We ran DFT-PBEsol on Al1 C2 Ti1 (R-3m) and found that its near-Fermi-level density of states (DOS, window half-width ≈ 0.2 eV) is 0.443 states/eV per atom, its mean Fermi velocity ⟨v_F⟩ is 4.668 10⁵ m/s, its polycrystalline shear modulus in the Voigt-Reuss-Hill approximation is 99.68 GPa, its Hill-averaged Young's modulus is 260.9 GPa, its C11 is 386.0 GPa and its C12 is 143.7 GPa.

We ran PET-OMAD-S (machine-learned potential) on Nb1 Ru2 Ta1 (P4/mmm) and found that its C44 is 66.53 GPa, its ν_H is 0.355, its polycrystalline longitudinal elastic wave velocity v_l is 5.155 km s⁻¹, its transverse elastic wave velocity in the polycrystal is 2.444 km s⁻¹ and its elastic Debye temperature θ_D is 327.9 K.